{"formula": "InAlN2", "sg": "P3m1", "case": "+1.5% uniaxial strain along [0001], other dimensions held", "xc": "PBE", "strain energy [meV/atom]": 2.813, "uniaxial normal stress (compression negative) [GPa]": 4.412}